Calculated properties

With r²SCAN, we obtain for YCoNiB2 in I-4m2 a partial DOS of Y 4d states at EF per eV and Y atom of 0.71, a partial DOS of Co 3d states at EF per eV and Co atom of 0.51, a partial DOS of Ni 3d states at EF per eV and Ni atom of 0.29 and a partial DOS of B 2p states at EF per eV and B atom of 0.22.